compound & space group & case & functional & remark & calculated band gap [eV] \\
\hline
NaBC & P-6m2 & - & r2SCAN meta-GGA & - & 0.7 \\
PbCdSn2Te4 & Pmmm & - & HSE06 hybrid DFT & - & 0.0 \\
Ba2GaSe & Cmcm & - & vdW-DF-cx & - & 0.0 \\
NbPd & P4/mmm & - & DFT (PBEsol) & - & 0.0 \\
Sr2AsCl & R-3m & (11-20) surface, 6.7 Å film & HSE06 hybrid DFT & - & 0.9 \\
Ba3In2Bi4 & - & thin (010)-oriented layer, ≈7-Å-thick layer, indices in the ordered crystal's lattice basis & HSE06 hybrid DFT & - & 0.4 \\
Cu2ZnSiS2Te2 & Fmm2 & - & optB88-vdW & - & 0.2 \\
Hf2MoPb & P4/mmm & - & rSCAN & - & 0.0 \\
TiTa2Ge6 & C222 & (001) surface, 6.7 Å film & HSE06 hybrid DFT & - & 0.0 \\
Mn2PdPtTe8 & C2/m & - & HSE06 hybrid DFT & - & 0.0 \\
gadolinium chromate(V) & - & thin (110)-oriented layer, slab thickness of about 10 Å & HSE06 hybrid DFT & doubtful & 0.4 \\
Ba2SrGe6 & Immm & (100) surface, 7.0 Å film & HSE06 hybrid DFT & - & 0.0 \\